Computed values

| Crystal | Case | Theory | Remark | ⁷¹Ga quadrupole coupling C_Q (eQV_zz/h) [MHz] | Quadrupolar asymmetry |
|---|---|---|---|---|---|
| glassy Ga₂O₃ | Ga atom (bonded to 5 O; 2.70 Å from the defect) at interstitial H (charge -1; as a hydroxyl; nearest metals Ga at 2.5 Å, Ga at 2.5 Å, Ga at 2.6 Å, Ga at 2.7 Å and Ga at 2.7 Å) | r2SCAN | such values missed their lab check; a learned potential made the glass; metals trap two of the electrons, and in HSE06 such forms are almost never as stable as charge +1; includes a lasting rearrangement of the glass | 9.8 | 0.13 |